First-principles data

TaNb3As4Se4 (C2) by PBEsol (remark: doubtful: the cell and its end members may not have kept one structure) → energy of mixing from TaAsSe and NbAsSe in the Immm structure -1.286 meV/atom